Simulation summary

compound; symmetry; functional; result
Ta3PdN; Cmcm; r2SCAN; states at Fermi level with spin-orbit coupling 0.53 per eV per atom
Ag2 Ca1; Fd-3m; r2SCAN; "states at the Fermi level per eV per atom of its element (Ca 3d) 0.65; states at the Fermi level per eV per atom of its element (Ag 4d) 0.065"
Ni1 Te1 V1; P-3m1; r²SCAN+rVV10; calculated band gap 0.00 eV
Mg5 Ni1 Pt4; P4/mmm; r2SCAN; "permittivity at 633 nm (ε1) -9.7; permittivity at 633 nm (ε2) 15"
BaSr2Cu; Cmcm; r²SCAN+rVV10; "electrons per atom (filled shells, Ba 5p) 6.0; band centre from the Fermi level (filled shells, Ba 5p) -14.45 eV; electrons per atom (filled shells, Cu 3d) 9.9; band centre from the Fermi level (filled shells, Cu 3d) -2.87 eV"
RhPtCuZn; F-43m; r2SCAN; "states at the Fermi level per eV per atom of its element (Rh 4d) 1.48; states at the Fermi level per eV per atom of its element (Pt 5d) 0.58; states at the Fermi level per eV per atom of its element (Cu 3d) 0.48; states at the Fermi level per eV per atom of its element (Zn 3d) 0.017"
HgAu2Cl8; C2/c; r²SCAN+rVV10; calculated least direct gap with spin-orbit coupling 1.67 eV
Mg30 O32 V1 Zn1; P4/mmm; r²SCAN+U; "distance to the next valence band of its spin 0.00 eV; distance to the valence top of the other spin 2.84 eV"
Li2 O4 Rb2 Si1; P-1; r2SCAN; "elastic constant (C24) -2.9 GPa; elastic constant (C25) -0.8 GPa; elastic constant (C26) -2.5 GPa; elastic constant (C34) 3.0 GPa; elastic constant (C35) 6.0 GPa; elastic constant (C36) -0.2 GPa"
In1 Rh8; I4/mmm; r2SCAN; "width of hyperbolic range 0.00 eV; mean interband ε2 from 800 to 2500 nm 95"
Ca4TiSn3Si4O20; P-1; r2SCAN; "shear modulus 61.6 GPa; Young's modulus 159 GPa; Poisson ratio 0.29; density 4.29 g/cm³; hydrostatic bulk modulus 119 GPa; universal anisotropy index 1.9"
Gd1 K1 Se2; R-3m; r²SCAN+rVV10; "electron density of states mass 1.6 m_e; effective density of conduction states at 300 K 5.1e+19 per cm³; distance to the next conduction band of its spin 0.00 eV; hole mass 0.80 m_e; hole density of states mass 1.5 m_e; effective density of valence states at 300 K 4.6e+19 per cm³"